{"formula": "ordered Ge0.75Si0.25", "sg": "C2/m", "case": "+3% axial strain along [001] at fixed cross-section", "xc": "Tersoff (force field)", "strain-induced change in total energy [meV/atom]": 9.599, "longitudinal stress in uniaxial tension (+) or compression (−) [GPa]": 4.580}
{"formula": "ordered Mg0.5Zn0.5O", "sg": "R-3m", "case": "(0001)-plane biaxial strain: +1%", "xc": "rigid-ion Morse (force field)", "strain-induced change in total energy [meV/atom]": 2.076, "half-trace of the in-plane stress tensor (compression negative) [GPa]": 3.532}
{"formula": "ordered BaZr0.5Ti0.5O3", "sg": "P4/mmm", "case": "uniaxial [110] strain of +1%", "xc": "PBE", "strain-induced change in total energy [meV/atom]": 0.971, "longitudinal stress in uniaxial tension (+) or compression (−) [GPa]": 2.377}
{"formula": "ZrSe2", "sg": "P-3m1", "case": "-4.5% uniaxial strain along [11-20], other dimensions held", "xc": "PBE+D3(BJ)", "strain-induced change in total energy [meV/atom]": 18.10, "longitudinal stress in uniaxial tension (+) or compression (−) [GPa]": -5.295}
{"formula": "ordered In0.6Al0.4As", "sg": "Cm", "case": "(001)-plane biaxial strain: +0.75%", "xc": "SevenNet-0 (machine-learned potential)", "strain-induced change in total energy [meV/atom]": 0.747, "half-trace of the in-plane stress tensor (compression negative) [GPa]": 0.588}
{"formula": "AlV", "sg": "P-6m2", "case": "+1.5% biaxial strain in the (0001) plane, other dimensions held", "xc": "MACE-MPA-0 (machine-learned potential)", "strain-induced change in total energy [meV/atom]": 6.046, "half-trace of the in-plane stress tensor (compression negative) [GPa]": 4.318}
{"formula": "tin antimonide", "sg": "Pmna", "case": "(001)-plane biaxial strain: -3%", "xc": "PBE", "remark": "doubtful", "strain-induced change in total energy [meV/atom]": 11.86}
{"formula": "WTi2VS8", "sg": "Cmm2", "case": "+3.6% biaxial strain in the (001) plane, other dimensions held", "xc": "PET-MAD-S 1.6 (machine-learned potential)", "strain-induced change in total energy [meV/atom]": 31.92, "half-trace of the in-plane stress tensor (compression negative) [GPa]": 6.941}
{"formula": "O3-NaScO2", "sg": "R-3m", "case": "+4.5% biaxial strain in the (0001) plane", "xc": "PBEsol", "strain-induced change in total energy [meV/atom]": 42.95, "half-trace of the in-plane stress tensor (compression negative) [GPa]": 12.52}
{"formula": "scandium indium nitride Sc2InN3", "sg": "I4/mmm", "case": "uniaxial [001] strain of -0.75%", "xc": "SevenNet-0 (machine-learned potential)", "strain-induced change in total energy [meV/atom]": 0.536, "longitudinal stress in uniaxial tension (+) or compression (−) [GPa]": -1.928}
{"formula": "ruthenium silicide Ru5Si3", "sg": "Pbam", "case": "(001)-plane biaxial strain: +1.6%", "xc": "PBEsol", "strain-induced change in total energy [meV/atom]": 7.335, "half-trace of the in-plane stress tensor (compression negative) [GPa]": 5.702}
{"formula": "Fe2CoPt3Ni2", "sg": "Pmm2", "case": "+6.75% shear strain between [001] and [010]", "xc": "EAM (force field)", "strain-induced change in total energy [meV/atom]": 15.35, "shear stress [GPa]": 6.034}